Calculated properties

We ran HSE06 on r2SCAN geometries on an O atom (bonded to 1 In and 3 Zn; 3.17 Å from the defect) at an O vacancy (charge +2; the missing O was bonded to 2 In and 2 Zn; nearest metals In at 2.4 Å, In at 2.5 Å, Zn at 2.5 Å, Zn at 2.9 Å and Zn at 2.9 Å) in amorphous In-Zn oxide (In:Zn = 1:3) (remark: such values missed their lab check; a learned potential made the glass) and found that its C_Q (e²qQ/h) of ¹⁷O is 2.82 MHz.
When an O atom (bonded to 1 In and 2 Ga; 2.57 Å from the defect) at an O vacancy holding one H (charge -1; as H on metal; the missing O was bonded to 3 In and 1 Ga; nearest metals In at 1.6 Å, Ga at 1.7 Å, In at 2.4 Å, In at 2.4 Å and Ga at 3.6 Å) in amorphous In-Ga mixed oxide with a molar In-to-Ga ratio of 1:1 is calculated with HSE06 on r2SCAN geometries (remark: such values missed their lab check; a learned potential made the glass; metals trap two of the electrons, and in HSE06 such forms are almost never as stable as charge +1), the C_Q (e²qQ/h) of ¹⁷O is 4.26 MHz.
We ran HSE06 on r2SCAN geometries on an O atom (bonded to 3 Ga; 3.02 Å from the defect) at interstitial H (charge -1; as H on metal; nearest metals Ga at 1.5 Å, Ga at 2.4 Å, Ga at 3.1 Å, Ga at 3.2 Å and Ga at 3.3 Å) in a-Ga2O3 (remark: such values missed their lab check; a learned potential made the glass; usually not the lowest form at this charge) and found that its C_Q (e²qQ/h) of ¹⁷O is 5.26 MHz.
When an O atom (bonded to 1 In, 1 Ga and 1 Zn at 1.89 to 2.01 Å) in amorphous In-Ga-Zn-O (In:Ga:Zn = 3:1:1) (melt-quench model no. 5, without defects) is calculated with LAK on r2SCAN geometries (remark: such values missed their lab check; a learned potential made the glass), the C_Q (e²qQ/h) of ¹⁷O is -4.84 MHz.
When an O atom (bonded to 1 In and 2 Ga; 3.42 Å from the defect) at interstitial H (charge -1; as H on metal; nearest metals In at 1.8 Å, Ga at 2.3 Å, Ga at 2.5 Å, In at 3.0 Å and In at 3.1 Å) in amorphous In-Ga mixed oxide with a molar In-to-Ga ratio of 1:2 is calculated with r2SCAN (remark: such values missed their lab check; a learned potential made the glass; usually not the lowest form at this charge), the C_Q (e²qQ/h) of ¹⁷O is 5.90 MHz and the EFG asymmetry parameter η is 0.36.
We ran LAK on r2SCAN geometries on an O atom (bonded to 2 In and 1 Zn; 1.52 Å from the defect) at interstitial H (charge +1; as a hydroxyl; nearest metals Zn at 2.2 Å, In at 2.5 Å, Zn at 2.5 Å, In at 2.5 Å and In at 2.6 Å) in amorphous In-Ga-Zn-O (In:Ga:Zn = 5:1:6) (remark: such values missed their lab check; a learned potential made the glass) and found that its C_Q (e²qQ/h) of ¹⁷O is 3.62 MHz.
We ran HSE06 on r2SCAN geometries on an O atom (neighbours Zn at 2.05 Å (which has 4 O), In at 2.10 Å (4 O), In at 2.15 Å (6 O), In at 2.17 Å (4 O); 2.68 Å from the defect) at an O vacancy with one H 2.2 Å away (charge -1; as H on metal; the missing O was bonded to 3 In and 1 Ga; the metals nearest to the vacant site are Ga at 1.6 Å, In at 2.2 Å, In at 2.5 Å, In at 2.5 Å and Ga at 3.4 Å) in amorphous In-Ga-Zn-O (In:Ga:Zn = 2:1:2) (remark: such values missed their lab check; a learned potential made the glass; it may ionize in a larger cell; metals trap two of the electrons, and in HSE06 such forms are almost never as stable as charge +1) and found that its C_Q (e²qQ/h) of ¹⁷O is -1.75 MHz and its EFG asymmetry parameter η is 0.12.
We ran HSE06 on r2SCAN geometries on an O atom (bonded to 1 In and 2 Ga; 3.47 Å from the defect) at interstitial H (charge -1; as a hydroxyl; nearest metals Ga at 2.6 Å, Ga at 2.6 Å, Ga at 2.8 Å, Ga at 3.4 Å and Zn at 3.4 Å) in amorphous In-Ga-Zn oxide (In:Ga:Zn = 2:3:1) (remark: such values missed their lab check; a learned potential made the glass; it may ionize in a larger cell; metals trap two of the electrons, and in HSE06 such forms are almost never as stable as charge +1) and found that its C_Q (e²qQ/h) of ¹⁷O is 5.33 MHz.
We ran HSE06 on r2SCAN geometries on an O atom (bonded to 1 Ga and 2 Zn; 3.57 Å from the defect) at an O vacancy (charge +2; the missing O was bonded to 2 Ga and 1 Zn; nearest metals Ga at 2.0 Å, Ga at 2.1 Å, Zn at 2.5 Å, Ga at 3.6 Å and Zn at 3.7 Å) in amorphous Ga-Zn mixed oxide with a molar Ga-to-Zn ratio of 5:1 (remark: such values missed their lab check; a learned potential made the glass) and found that its C_Q (e²qQ/h) of ¹⁷O is 5.29 MHz.
When an O atom (bonded to 2 In and 1 Ga; 3.64 Å from the defect) at interstitial H (charge +1; as a hydroxyl; nearest metals In at 2.4 Å, In at 2.6 Å, Ga at 2.8 Å, In at 2.8 Å and In at 3.0 Å) in amorphous In-Ga mixed oxide with a molar In-to-Ga ratio of 3:1 is calculated with r2SCAN (remark: such values missed their lab check; a learned potential made the glass; includes a lasting rearrangement of the glass), the C_Q (e²qQ/h) of ¹⁷O is 5.21 MHz and the EFG asymmetry parameter η is 0.28.
When an O atom (bonded to 1 In and 3 Zn; 2.42 Å from the defect) at an O vacancy (charge +2; the missing O was bonded to 4 Zn; nearest metals Zn at 2.0 Å, Zn at 2.4 Å, Zn at 2.8 Å, Zn at 2.8 Å and Zn at 3.1 Å) in amorphous In-Zn oxide (In:Zn = 1:2) is calculated with r2SCAN (remark: such values missed their lab check; a learned potential made the glass; includes a lasting rearrangement of the glass), the C_Q (e²qQ/h) of ¹⁷O is 4.16 MHz and the EFG asymmetry parameter η is 0.14.
When an O atom (bonded to 1 Ga and 3 Zn; 3.34 Å from the defect) at an O vacancy with one H 3.2 Å away (charge -1; as H on metal; the missing O was bonded to 3 In and 1 Ga; the metals nearest to the vacant site are Zn at 1.4 Å, In at 1.8 Å, In at 2.3 Å, Ga at 3.0 Å and Ga at 3.5 Å) in reduced-density amorphous InGaZnO4 (ρ = 5.53 g cm⁻³) is calculated with LAK on r2SCAN geometries (remark: such values missed their lab check; a learned potential made the glass; metals trap two of the electrons, and in HSE06 such forms are almost never as stable as charge +1; includes a lasting rearrangement of the glass), the C_Q (e²qQ/h) of ¹⁷O is 2.69 MHz.
We ran LAK on r2SCAN geometries on an O atom (bonded to 1 Ga and 2 Zn; 3.10 Å from the defect) at an O vacancy (charge +2; the missing O was bonded to 1 Ga and 2 Zn; nearest metals Zn at 1.9 Å, Ga at 2.4 Å, Zn at 2.4 Å, Ga at 2.7 Å and Zn at 2.8 Å) in amorphous Ga-Zn mixed oxide with a molar Ga-to-Zn ratio of 1:1 (remark: such values missed their lab check; a learned potential made the glass; the sign means little, as η is near 1) and found that its C_Q (e²qQ/h) of ¹⁷O is 3.07 MHz.
When an O atom (bonded to 1 In, 1 Ga and 2 Zn; 2.98 Å from the defect) at an O vacancy holding two H (charge 0; as two H on metals; the missing O was bonded to 3 In and 1 Zn; nearest metals In at 2.0 Å, In at 2.1 Å, Zn at 2.5 Å, In at 2.6 Å and Zn at 3.2 Å) in amorphous In-Ga-Zn-O (In:Ga:Zn = 2:1:3) is calculated with LAK on r2SCAN geometries (remark: such values missed their lab check; a learned potential made the glass), the C_Q (e²qQ/h) of ¹⁷O is 3.39 MHz.
When an O atom (bonded to 3 Ga at 1.83 to 2.22 Å) in amorphous In-Ga oxide (In:Ga = 2:1) (defect-free, quenched sample 6) is calculated with r2SCAN with semicore states (remark: such values missed their lab check; a learned potential made the glass), the C_Q (e²qQ/h) of ¹⁷O is 5.22 MHz.
We ran r2SCAN with semicore states on an O atom (bonded to 2 In and 3 Zn at 1.95 to 2.64 Å) in amorphous In-Zn mixed oxide with a molar In-to-Zn ratio of 2:1 (melt-quench model no. 4, without defects) (remark: such values missed their lab check; a learned potential made the glass) and found that its C_Q (e²qQ/h) of ¹⁷O is 1.82 MHz.
We ran LAK on r2SCAN geometries on an O atom (bonded to 2 In and 1 Zn; 3.62 Å from the defect) at an O vacancy (charge +2; the missing O was bonded to 2 In and 2 Zn; nearest metals Zn at 2.3 Å, In at 2.3 Å, In at 2.3 Å, Zn at 2.8 Å and Zn at 3.2 Å) in amorphous In-Ga-Zn-O (In:Ga:Zn = 1:1:2) (remark: such values missed their lab check; a learned potential made the glass) and found that its C_Q (e²qQ/h) of ¹⁷O is 3.74 MHz.
We ran LAK on r2SCAN geometries on an O atom (bonded to 1 Ga and 2 Zn at 1.80 to 1.91 Å) in amorphous Ga-Zn mixed oxide with a molar Ga-to-Zn ratio of 1:5 (melt-quench model no. 3, without defects) (remark: such values missed their lab check; a learned potential made the glass; the sign means little, as η is near 1) and found that its C_Q (e²qQ/h) of ¹⁷O is -4.16 MHz.
We ran r2SCAN on an O atom (bonded to 1 Ga and 2 Zn; 2.65 Å from the defect) at interstitial H (charge -1; as H on metal; nearest metals Zn at 1.7 Å, Zn at 1.7 Å, Ga at 2.6 Å, Ga at 3.1 Å and In at 3.3 Å) in amorphous In-Ga-Zn-O (In:Ga:Zn = 1:4:1) (remark: such values missed their lab check; a learned potential made the glass; usually not the lowest form at this charge) and found that its C_Q (e²qQ/h) of ¹⁷O is -4.62 MHz and its EFG asymmetry parameter η is 0.88.
When an O atom (bonded to 2 Ga and 1 Zn at 1.84 to 1.96 Å) in amorphous Ga-Zn oxide (Ga:Zn = 2:1) (defect-free, quenched sample 7) is calculated with r2SCAN with semicore states (remark: such values missed their lab check; a learned potential made the glass; the sign means little, as η is near 1), the C_Q (e²qQ/h) of ¹⁷O is 3.04 MHz.
When an O atom (bonded to 3 In and 1 Zn; 2.44 Å from the defect) at an O vacancy (charge +2; the missing O was bonded to 2 In and 2 Zn; nearest metals In at 2.1 Å, Zn at 2.2 Å, In at 2.6 Å, Zn at 2.8 Å and In at 3.4 Å) in amorphous In-Ga-Zn-O (In:Ga:Zn = 5:1:3) is calculated with HSE06 on r2SCAN geometries (remark: such values missed their lab check; a learned potential made the glass), the C_Q (e²qQ/h) of ¹⁷O is 4.61 MHz.
We ran r2SCAN with semicore states on an O atom (bonded to 2 In and 2 Zn at 1.88 to 2.17 Å) in amorphous In-Zn mixed oxide with a molar In-to-Zn ratio of 1:5 (melt-quench model no. 3, without defects) (remark: such values missed their lab check; a learned potential made the glass) and found that its C_Q (e²qQ/h) of ¹⁷O is -1.97 MHz.
We ran r2SCAN with semicore states on an O atom (bonded to 4 Zn at 1.87 to 2.10 Å) in amorphous In-Ga-Zn-O (In:Ga:Zn = 1:3:6) (melt-quench model no. 8, without defects) (remark: such values missed their lab check; a learned potential made the glass; the sign means little, as η is near 1) and found that its C_Q (e²qQ/h) of ¹⁷O is -2.37 MHz.
When an O atom (bonded to 3 Ga and 1 Zn at 1.89 to 2.35 Å) in amorphous In-Ga-Zn-O (In:Ga:Zn = 3:2:1) (melt-quench model no. 4, without defects) is calculated with LAK on r2SCAN geometries (remark: such values missed their lab check; a learned potential made the glass), the C_Q (e²qQ/h) of ¹⁷O is 4.08 MHz.